DFT results

We ran PET-OMat-S (machine-learned potential) on Pd₈Ag [No. 139] and found that its V/N is 15.7 A^3/atom.